At the r2SCAN meta-GGA level, orthorhombic MgSnN2 (100) (14.8 Å thin film) shows an ionization potential (IP) of 4.83 eV.